DFT results

Task: estimate the ωB97X-D3(BJ) result for the gas-phase insertion HfI4 + SiCl2 → Hf(SiCl2I)I3.
Answer: first reactant's reacting Hf–I bond length 2.64 angstrom, MBO(Hf–I) for the reacting bond in the first reactant 1.26 and atomic charge of Hf in the first reactant from Hirshfeld population analysis 0.39 e

Q: What does r²SCAN+rVV10 give for a t-HfO$_2$ (101) slab in vacuum (P42/nmc, 5 cation layers) (indexed in a 3.6 × 3.6 × 5.2 Å basis, double-sided NH$_3$ adsorption, 1 per side per 45 Å² cell) (remark: not checked against measurements; it may have no barrier to the lower form; only metastable)?
A: The vertical distance from cation layer 1 to cation layer 2, counted from the surface and averaged over the upper and lower faces is 2.913 angstrom and the vertical distance from cation layer 2 to cation layer 3, counted from the surface and averaged over the upper and lower faces is 2.932 angstrom.

Q: What does PBEsol + Boltzmann transport with a constant relaxation time give for Al$_7$Cu$_2$Ca$_3$ (R$\bar{3}$m) (r2SCAN-relaxed structure) (remark: the same calculation in r2SCAN missed its lab check on Hall coefficients for a constant mean free path)?
A: The ordinary Hall coefficient for B ∥ a and ω$_{cτ}$ ≪ 1 at 295 K (R$_H$ < 0 for electrons) is 0.444 ×10⁻¹⁰ m³/C, the ordinary part of the weak-field Hall coefficient at 295 K for H//c (R$_H$ < 0 if electron-like) is 1.85 ×10⁻¹⁰ m³/C and the ordinary ⟨R$_H$⟩ (295 K, B → 0, orientation average) is 0.912 ×10⁻¹⁰ m³/C.

Q: What does r²SCAN+rVV10 on rev-vdW-DF2 geometries give for an ordered monolayer of the phosphonic acid C8H19O3P (R-PO(OH)2 → RPO3H* + ½ H2, R = octyl) on bare Mo(110) (4.77 molecules per nm², 1 per cell) (remark: this kind of calculation missed its lab check; such changes were mostly too negative)?
A: The Φ$_{coated}$ − Φ$_{uncoated}$ is -2.83 eV.

Q: What does B2GP-PLYP-D3(BJ)//ωB97X-D3(BJ) give for the gas-phase DEA pathway of SnH$_2$(NH$_2$) with SnH$_2$⁻ as the ionic fragment and NH$_2$ as the neutral fragment (remark: not checked against measurements)?
A: The E$_{th}$ (thermochemical, 0 K) is 0.94 eV.

Task: estimate the r²SCAN+rVV10 result for atomic Cl adsorbed on a free monolayer of MoS2, with one top S in 16 missing (0.72/nm² coverage).
Answer: surface deformation energy 0.34 eV, interaction energy of adsorbate and substrate frozen in their adsorbed geometries -3.63 eV, non-local dispersion part of the adsorption energy -0.23 eV, zero-point vibrational energy difference upon adsorption 0.04 eV and highest harmonic wavenumber of the adsorbate 317 cm-1

Q: What does BEEF-vdW on rev-vdW-DF2 geometries give for an ordered monolayer of the thiol C11H22S (R-SH → RS* + H*, R = undec-10-enyl, H* on a surface anion) on bare α-Al2O3(0001) (5.11 molecules per nm², 1 per cell) (remark: this kind of calculation missed its lab check; such changes were mostly too negative)?
A: The ΔWF upon coating (vacuum-level offset, band bending not included) is 0.96 eV.

Q: What does ωB97X-D3(BJ) give for gaseous BCl2(dmae) (name: dichloro(2-dimethylaminoethoxy)borane)?
A: The zero-point energy correction is 4.238 eV.

Task: estimate the optB88-vdW//rev-vdW-DF2 result for the reaction SiHCl3* → SiHCl2* + Cl* on Si-terminated tetragonal WSi2(112) (remark: not checked against measurements).
Answer: reaction energy at infinite separation of the adsorbed species -1.35 eV

Task: estimate the ωB97M-V//ωB97X-D3(BJ) result for the gas-phase dissociative electron attachment e⁻ + SnBr2I → SnBrI⁻ + Br (remark: not checked against measurements).
Answer: E$_{th}$ (thermochemical, 0 K) -0.37 eV

Q: What does r²SCAN+rVV10 give for a C atom (bonded to N and 2 C, and to Ir of the surface; one of 2 alike) of intact adsorbed benzotriazole on pristine iridium (111) substrate (adsorption density 0.98 nm⁻²)?
A: The d_C-N is 1.39 angstrom, the smallest bonded C–C distance is 1.43 angstrom, the longest C–C bond is 1.46 angstrom, the C–Ir bond length to the surface is 2.27 angstrom and the vertical distance above the highest heavy atom of the adsorbate-free surface is 2.0 angstrom.

Task: estimate the transition-state theory on optB88-vdW//r²SCAN+rVV10 result for trimethoxy(propyl)silane adsorbed on amorphous Ta2O5 with 4.7 OH per nm² (1.27 nm² cell) (remark: not checked against measurements; one patch of a glass that a learned potential made; the slab has a lower form).
Answer: Arrhenius E$_a$ for molecular desorption at 250 °C 1.60 eV, log10 of the rate coefficient for molecular desorption in s⁻¹ at 150 °C 2.6, log10 of the rate coefficient for molecular desorption in s⁻¹ at 250 °C 6.2, log10 of the rate coefficient for molecular desorption in s⁻¹ at 350 °C 8.7 and log10 of the rate coefficient for molecular desorption in s⁻¹ at 450 °C 10.4

Q: What does r²SCAN give for F-43m 3C-SiC with N impurities filling 3.12% of the Si sites (N_N = 1.5×10²¹ cm⁻³) (non-SOC calculation, ordered array of charge-neutral dopants, undoped r2SCAN cell parameters, dopant point group 3m) (remark: not checked against measurements; the valence band edge is ill-defined)?
A: The calculated mean energy of the in-gap dopant band (minority spin, VBM = 0) is 0.37 eV, the calculated minimum energy E$_{min}$ of the impurity-derived minority-spin gap states (vs. VBM) is 0.07 eV, the calculated top of the minority-spin in-gap impurity band relative to the VBM is 0.58 eV, the in-gap impurity band (IB) occupancy for minority spin is 100 %, the N character of the minority-spin in-gap impurity band is 22 % and the weight of the minority-spin in-gap impurity band on the neighbors of N is 25 %.

Task: estimate the DLPNO-CCSD(T)/CBS//B3LYP-D4 plus ωB97M-V/SMD solvation with no outer waters result for the aqueous equilibrium [B(OH)3] + C4H6O6 ⇌ [B(C4H4O6)(OH)] + 2 H2O (ligand, in any protonation state: L-tartrate) (remark: not checked against measurements, and ωB97M-V/SMD's mean absolute error on binding constants is 8.1 log units).
Answer: log10(K$_{eq}$) at T = 25 °C -2.0

Q: What does rev-vdW-DF2//r²SCAN+rVV10 give for the reaction [C5H7O2]* + HfCl4 → Cl* + [C5H7O2]HfCl3* at a full inhibitor layer of acetylacetone (enol) (bound by Hacac + OH* → C5H7O2* + H2O; 2.8 per nm²) on Cu$_2$O(100) slab with 5.6 bridge-bonded OH per nm² (native Cu oxide model) (1.43 nm² supercell) (remark: not checked against measurements; a product has no bond to the surface, and might desorb; other bonds change too)?
A: The reaction energy to the adsorbed products, relative to the separated reactants is -0.99 eV.

Q: What does ωB97M-V//r²SCAN+rVV10 with a CCSD(T) cluster correction give for the reaction OMe* + SiMe3(NMe2) → NMe2* + SiMe3(OMe) (SiMe3(NMe2) = (dimethylamino)trimethylsilane) on OCH$_3$-functionalized α-cristobalite SiO$_2$(101) (4.9 groups nm⁻²) (1.63 nm² supercell) (remark: r2SCAN+rVV10 missed its lab check on barriers)?
A: The E$_{TS}$ relative to the separated reactants is 1.19 eV.